| Compound | Symmetry | Functional | Volume [Å³/atom] |
|---|---|---|---|
| Al2CuLiTe4 | I-4 | PET-MAD-S 1.6 (machine-learned potential) | 29 |